Simulation summary

According to r²SCAN, MnAlSi (space group I4mm) has a formation energy of -0.29 eV/atom.
According to r²SCAN, LiAcZrO4 (space group P4/nmm) has a formation energy of -3.36 eV/atom.
According to HSE, Li6BN3 (space group R-3m) has a formation energy of -0.60 eV/atom.
According to r²SCAN, CsNp$_2$O$_7$ (space group P4mm) has a formation energy of -2.70 eV/atom.
According to r²SCAN, Ca3CdPb2 (space group Cmmm) (no spin) has a formation energy of -0.59 eV/atom.
According to r²SCAN, La$_2$V$_3$O$_9$ (space group P4/mmm) has a formation energy of -3.10 eV/atom.
According to r²SCAN, LiTi$_2$O$_2$ (space group R$\bar{3}$m) has a formation energy of -2.34 eV/atom.
According to r²SCAN, SrHgCd (space group P6$_3$/mmc) has a formation energy of -0.47 eV/atom.
At the HSE level, SrAlBO$_4$ (space group Cc) shows a formation energy of -2.96 eV/atom.
At the r²SCAN level, Mn$_2$Be$_3$Si (space group P6$_3$/mmc) shows a formation energy of -0.27 eV/atom.
At the r²SCAN level, TmMn$_4$Ge$_2$ (space group Cmmm) shows a formation energy of -0.39 eV/atom.
At the HSE level, NaInF$_4$ (space group Cmmm) shows a formation energy of -2.74 eV/atom.
At the r²SCAN level, CuNb2CS2 (space group P3m1) shows a formation energy of -0.85 eV/atom.
At the GGA-PBE level, Ta4GeTe2 (space group I4/mmm) shows a formation energy of -0.15 eV/atom.
At the r2SCAN+rVV10 level, MnOF (space group P4$_1$2$_1$2) shows a formation energy of -2.48 eV/atom.
At the r2SCAN+U level, FeF$_3$ (iron(III) fluoride) (space group P2$_1$) shows a formation energy of -2.60 eV/atom. Experimentally, FeF3 (R-3c) has a formation enthalpy of -1042.3 kJ/mol (298 K).